Computed values

compound, symmetry, case, theory, remark, result
monoclinic Ag3P11, Cm, +1% biaxial strain in the (100) plane, DFT-HSE06, -, photon energy at which the absorption coefficient reaches 10 μm⁻¹ 2.400 eV; reflectance (589 nm) 33.90 %; real part of the complex refractive index at 589 nm 3.783; imaginary refractive index (589 nm) 0.118; real part of the complex refractive index at 193 nm 1.939; imaginary refractive index (193 nm) 2.266
In2Pb, Fm-3m, -, DFT (LDA), without LO-TO splitting, ω_max(Γ) 93 cm-1
tetragonal Ta4Ru2NiPdSn4, I-4, -, DFT-HSE06, doubtful, harmonic average of the effective mass of holes over crystal directions 0.561 mₑ
Cr8Co6PdPt, P2/m, -, DFT-PBEsol, -, formation enthalpy 0.24 eV per atom
tetragonal WCo4Ga3, P4/mmm, -, DFT-r2SCAN, -, formation enthalpy -0.09 eV per atom
monoclinic Ca3MgZn2N2As2, Pm, -, DFT-r2SCAN, -, me* 0.70 mₑ
triclinic In2Ga2Sn3, P-1, -, DFT-PBEsol, -, volume 24.8 Å3/atom
hexagonal MnMoP2, P63/mmc, -, AM05, -, formation enthalpy -0.69 eV per atom
LaPdCuZn, R3m, -, PET-OMat-S (machine-learned potential), without LO-TO splitting, ω_max(Γ) 192 cm-1
Mg8Al, I4/mmm, -, DFT-PBEsol, -, formation enthalpy 0.01 eV per atom
tetragonal Nb4Ag, I4/m, -, SevenNet-l3i5 (machine-learned potential), -, formation enthalpy 0.20 eV per atom
tetragonal LiTaF6, P42/mcm, -, DFT-PBEsol, without LO-TO splitting, ω_max(Γ) 678 cm-1
Cs2GeCl5Br, I4mm, +1.5% uniaxial strain along [001], DFT-HSE06, -, me* 0.66 mₑ
cubic NaBaP, F-43m, -, DFT-HSE06, -, photon energy at which the absorption coefficient reaches 10 μm⁻¹ 2.610 eV; reflectance (589 nm) 22.07 %; real part of the complex refractive index at 589 nm 2.772; imaginary refractive index (589 nm) 0.001; real part of the complex refractive index at 193 nm 1.353; imaginary refractive index (193 nm) 1.354
cubic Ba2RuCoO6, Fm-3m, -, WC, -, D(E) averaged from about 0.2 eV below to about 0.2 eV above EF 0.870 states/eV per atom; spin polarization near the Fermi level 19.40 %; largest atomic spin magnetic moment 2.686 Bohr magnetons
orthorhombic CrCo3, Pmmn, -, DFT-r2SCAN, doubtful, volume 11.1 Å3/atom
orthorhombic Ca2Zn4AlGa3, C222, -, DFT-HSE06, -, volume 19.4 Å3/atom
cubic SrTiO3, Pm-3m, +3% shear strain between [001] and [110], DFT (LDA), -, harmonic average of the effective mass of holes over crystal directions 1.128 mₑ; E(ε) − E(0) 3.833 meV/atom; shear stress 3.559 GPa
orthorhombic CrTiF5, Immm, -, DFT-r2SCAN, -, formation enthalpy -3.19 eV per atom
AlInN2, P3m1, -, DFT-r2SCAN, -, me* 0.18 mₑ
Be2Ge, Fm-3m, -, SevenNet-0 (machine-learned potential), -, polycrystalline P-wave velocity 5.521 km/s; polycrystalline shear wave velocity 2.229 km/s; θD^el 316.0 K
cubic PtZn7, Fm-3m, -, SCAN, doubtful: it includes the strain energy of another functional's geometry, formation enthalpy -0.17 eV per atom
orthorhombic H4Hg2N2BrCl, Pmm2, -1.2% biaxial strain in the (001) plane, DFT-PBEsol, -, me* 0.56 mₑ
orthorhombic Pt4CuAl3, Pmmm, at 1.5 GPa, HSE12s, -, D(E) averaged from about 0.2 eV below to about 0.2 eV above EF 0.195 states/eV per atom